Simulation summary

1. Hf<sub>2</sub>(BO<sub>4</sub>)(PO<sub>4</sub>) in I-4m2, temperature: 300, grain: 20: Boltzmann equation in r²SCAN average κ<sub>L</sub> at 300 K (BTE, r2SCAN) 18.36 W/(m·K), smallest eigenvalue of the κ<sub>L</sub> tensor at 300 K (r2SCAN-BTE) 17.07 W/(m·K), ratio of largest to smallest principal lattice thermal conductivity at 300 K from the phonon Boltzmann equation at the r²SCAN level 1.23, average frequency-normalised phonon linewidth at 300 K (Boltzmann transport, r2SCAN) 1.00 %, off-diagonal fraction κ<sub>OD</sub>/κ<sub>L</sub> at 300 K (BTE, r2SCAN) 2.00 %, mean phonon thermal conductivity κ<sub>ph</sub> at 300 K and 20 nm grain size calculated with the r2SCAN functional 4.8 W/(m·K)
2. Y<sub>4</sub>C<sub>3</sub> (yttrium carbide) in I-43d: HSE06 volume 17.4 Å3/atom
3. Lu<sub>2</sub>PdSi<sub>3</sub> (lutetium palladium silicide) in P6<sub>3</sub>/mmc: r²SCAN, with a core hole mean E<sub>B</sub>(Pd 3d5/2) with the core hole included 337.56 eV, range of Pd 3d5/2 core-level binding energies across sites 0.00 eV
4. intermetallic Hf<sub>2</sub>MoRe in Fm-3m: r²SCAN (remark: the magnetic order is undecided) magnetization M 0.11 μB/atom
5. MoO2Cl2 in C2/m: r²SCAN with independent particles and HSE06's gap reciprocal dispersive power 9.9, difference in optical absorption threshold between polarizations 0.31 eV, ion-clamped dielectric constant within the independent-particle approximation (IPA) 4.49, maximum theoretical power conversion efficiency (PCE) of a solar absorber layer 500 nm thick 2.4 %, α(589 nm) 0.00 per μm
6. Ca<sub>2</sub>Bi<sub>2</sub>O<sub>7</sub> (calcium bismuth oxide) in Imma, gap: HSE06, wavelength: 430, thickness: 400: r²SCAN with spin-orbit coupling, by independent particles and with the shift to HSE06's gap, where absorption reaches 1 per μm photon energy at α = 1 × 10⁴ cm⁻¹ including spin-orbit coupling (SOC) 2.19 eV
7. LuCl<sub>3</sub> (lutetium chloride) in R-3c: r²SCAN calculated density 4.31 g cm⁻³, energy relative to competing phases 25 meV per atom, E<sub>coh</sub> 4.57 eV per atom [expt.: LuCl3 (C2/m): density 3.98 g/cm³ (given as specific gravity)]
8. intermetallic Tm<sub>3</sub>Mg<sub>11</sub> in Immm, (011) surface: r²SCAN vacuum work function 3.74 eV
9. Sc2SeS in R-3m: r²SCAN formation energy per atom -1.98 eV per atom
10. GaN in P6cc: r²SCAN formation energy per atom -0.45 eV per atom [expt.: GaN (P63mc): formation enthalpy -37.7 kcal/mol, or -0.817 eV/atom (N2 equilibrium pressure)]
11. SrCa<sub>2</sub>Co<sub>3</sub>N<sub>3</sub> (strontium calcium cobalt nitride) in Cmmm, temperature: 300: Boltzmann equation in r²SCAN mean relative phonon linewidth at 300 K (r2SCAN) 1.1 %, off-diagonal fraction κ<sub>OD</sub>/κ<sub>L</sub> at 300 K (BTE, r2SCAN) 0.91 %
12. intermetallic W<sub>2</sub>MoTc in Fm-3m, spin-orbit: if heavy: Eliashberg theory (on r²SCAN's linear response, with PBEsol's spin-orbit correction) superconducting critical temperature T<sub>c</sub> (isotropic Migdal–Eliashberg, r2SCAN, with any spin–orbit coupling correction) 8.4 K, r2SCAN superconducting critical temperature from the anisotropic Eliashberg equations with any spin–orbit coupling (SOC) correction applied 8.7 K, λ<sub>ep</sub> (r2SCAN, with any SOC correction) 0.82, Allen-Dynes logarithmic average frequency ω<sub>ln</sub> (r2SCAN, any SOC correction included) 18.4 meV, electronic heat capacity coefficient calculated with r2SCAN, after any correction for spin-orbit interaction 11.87 mJ/(mol K²), intrinsic London penetration depth from r²SCAN, with any correction for spin-orbit coupling 44 nm